DFT results

| Formula | Symmetry | Case | Theory | Remark | Result | measured |
|---|---|---|---|---|---|---|
| Pb4HgSe3Te2 | R3m, rhombohedral | - | optB88-vdW | doubtful: the cells may differ in a second way, such as a distortion that only some of them made, so their differences needn't come from the stated change | computed bandgap energy 0.60 eV | - |
| zinc-blende GaAs | F-43m | +4.5% uniaxial strain along [001], other dimensions held | HSE | - | computed minimum vertical band gap 0.908 eV | unstrained GaAs (sphalerite, F-43m): band gap 1.43 eV (at Γ) |
| TaGe | Cmcm, orthorhombic | on the lattice of HfGe | HSE | - | N(E) within ~0.2 eV of E_F 0.505 states/eV per atom | - |
| Al3As2Sb | Pmn2_1, orthorhombic | - | HSE | - | computed bandgap energy 1.27 eV | - |